First-principles data

trigonal Al₃Ga₂InN₆ (space group P3m1, No. 156) ((101̄0)-plane biaxial strain: -1.6%) was studied in PBE, where its ε(0) equals 10.